Simulation summary

| compound | theory | interfacial energy γ [J/m^2] |
|---|---|---|
| WIr/Si(001) | DFT (r2SCAN) | -0.02 |
| TaIr/AlN(000$\bar{1}$) | DFT (r2SCAN) | 2.02 |
| Rh$_2$Si/β-Ga$_2$O$_3$(100) | DFT (r2SCAN) | 1.88 |
| YPb$_2$/3C-SiC(001) | DFT (r2SCAN) | 1.58 |
| TaRu/3C-SiC(110) | DFT (r2SCAN) | 0.46 |
| Sc$_3$CoC$_4$/6H-SiC(0001) | DFT (r2SCAN) | 1.44 |
| Tl/Si(001) | DFT (r2SCAN) | 0.92 |
| Gd3Si5 on Si(001), with segregated Cl | DFT (r2SCAN) | 0.53 |
| Tb/CdS(0001) | DFT (r2SCAN) | -4.65 |
| Pt$_3$Pb/3C-SiC(001) | DFT (r2SCAN) | -0.39 |
| NbCo$_2$/c-BN(001) | DFT (r2SCAN) | 3.63 |
| CoSn$_2$/Si(110) | DFT (r2SCAN) | 0.68 |
| Sc$_3$RuC$_4$/AlP(001) | DFT (r2SCAN) | 0.09 |
| Ti$_3$Pt/diamond(110) | DFT (r2SCAN) | 2.75 |
| WIr/diamond(001) | DFT (r2SCAN) | 3.67 |
| Nb/Ga$_2$AsSb(110) | DFT (r2SCAN) | 0.35 |
| YNi/BAs(110) | DFT (r2SCAN) | -0.83 |
| CoSn2 on 3C-SiC(110) | DFT (r2SCAN) | 2.01 |
| LaNi3 on InGaAs2(110) | DFT (r2SCAN) | -1.59 |
| Zr$_3$In/GaAs(110) | DFT (r2SCAN) | -0.26 |
| Ru2Si on Si(111), with segregated F | DFT (r2SCAN) | -0.91 |
| ZrRh$_3$/AlAs(001) | DFT (r2SCAN) | 0.34 |
| CoSi on Cd2SeTe(110) | DFT (r2SCAN) | 1.84 |
| YB$_2$/β-Ga$_2$O$_3$(100) | DFT (r2SCAN) | -2.63 |
| TaNi3 on BP(110) | DFT (r2SCAN) | 1.90 |
| Mg2La on β-Ga2O3(100) | DFT (r2SCAN) | -5.78 |
| ScGe/SiGe(001) | DFT (r2SCAN) | 0.90 |
| Ni$_2$B/AlGaSb$_2$(001) | DFT (r2SCAN) | 0.75 |
| Mo5Si3 on InAs(001) | DFT (r2SCAN) | 1.44 |
| V$_3$Pt/ZnO(0001) | DFT (r2SCAN) | -0.05 |
| Pt$_2$Sn$_3$/CdZnTe$_2$(110) | DFT (r2SCAN) | 0.82 |
| YPt3 on Si(001) | DFT (r2SCAN) | -0.78 |